DFT results

Task: estimate the r²SCAN+rVV10 shifted to the HSE06 gap result for C11H12N2S (P-1).
Answer: lowest photon energy with direct absorption coefficient α_dir ≥ 1 μm⁻¹ 4.39 eV, calculated absorption onset relative to the band gap 0.05 eV, lowest photon energy with direct absorption coefficient α_dir ≥ 10 μm⁻¹ 4.39 eV, coefficient of direct absorption for 589 nm light 0.00 per μm and ideal solar cell efficiency η (thickness L = 0.5 μm, direct absorption) 0.0 %

Q: What does r²SCAN give for Zn2Ni21B20 (I4/mmm)?
A: The B_0 is 255 GPa.

Task: estimate the HSE06 result for CoCu2YSr2O7 (Fmmm).
Answer: largest unsigned sphere-projected magnetic moment among cobalt sites 2.84 Bohr magnetons, largest unsigned sphere-projected magnetic moment among copper sites 0.68 Bohr magnetons and largest unsigned sphere-projected magnetic moment among oxygen sites 0.31 Bohr magnetons

Q: What does HSE06 give for CuNiH (P4/mmm)?
A: The calculated bandgap energy is 0.00 eV.

Q: What does r²SCAN+rVV10 give for Cr4InCuTe8 (F-43m)?
A: The local magnetic moment on Cu is -0.10 Bohr magnetons and the local magnetic moment on Cr is 3.14 Bohr magnetons.

Task: estimate the r²SCAN+rVV10 result for wurtzite CdSe (P63mc).
Answer: mean net atomic charge of Cd from Bader analysis 0.82 e and mean net atomic charge of Se from Bader analysis -0.82 e

Q: What does r²SCAN give for Sc3FeC3 (Cmcm)?
A: The maximum integrated spin magnetization within an atomic sphere is 1.48 Bohr magnetons.

Q: What does r²SCAN give for PtRh2Mn (P4/mmm)?
A: The absolute local spin moment on Mn including SOC is 3.86 Bohr magnetons.

Q: What does r²SCAN give for Co4ScLaB4 (P4/mmm)?
A: The plasma energy is 2.90 eV, the rms band velocity at the Fermi level is 3.50 ×10⁵ m/s, the resistivity–mean free path product (ρλ) is 22.1 ×10⁻¹⁶ Ω m², the minimum plasma energy ħω_p is 2.79 eV, the largest intraband plasma frequency is 3.11 eV and the resistivity–mean free path product along the best axis is 20.4 ×10⁻¹⁶ Ω m².

Q: What does r²SCAN+rVV10 give for ordered Rb1.5Li0.5Se (Ibam)?
A: The volume per atom is 33.5 Å³/atom.

Task: estimate the r²SCAN+rVV10 result for Rb3PaSe8 (I-42m).
Answer: average volume of rubidium atoms by Bader partitioning 28.8 Å^3, average volume of protactinium atoms by Bader partitioning 19.3 Å^3 and average volume of selenium atoms by Bader partitioning 36.0 Å^3

Q: What does r²SCAN give for InZn2Sc2 (P4/mbm)?
A: The Zn quadrupolar coupling constant C_Q (absolute value) is 9.82 MHz, the highest-frequency Zn NQR line is 2.93 MHz, the main component V_zz of the EFG tensor at In is 6.38 ×10²¹ V/m², the In quadrupolar asymmetry parameter η_Q is 0.00, the In quadrupolar coupling constant C_Q (absolute value) is 119 MHz and the highest-frequency In NQR line is 19.8 MHz.